Computed values

rev-vdW-DF2 run on atomic nitrogen adsorbed on the Al–Sc-terminated (111) surface of Al3Sc, N areal density 1.1 nm⁻², minimum-energy site finished: height of N above the clean surface's top atoms = 0.73 Å, distance from N to the nearest Al = 1.83 Å, distance from N to the nearest Sc = 1.97 Å, Bader charge of N = -2.05 e
DD-PBE0 on HSE06 geometries run on c-silicon, substitutional Cu dopant, charge 0, spin 1/2, about Cs symmetry, nucleus: Si with 4 Si at 2.35 to 2.36 Å, 3.86 Å from the atom with the most spin, mean of 2 alike (remark: not the lowest state that a search found; not HSE06's ground state; may be spin-contaminated; sensitive to the k-mesh) finished: net spin on the atom (in its Voronoi cell) = 0.028 electrons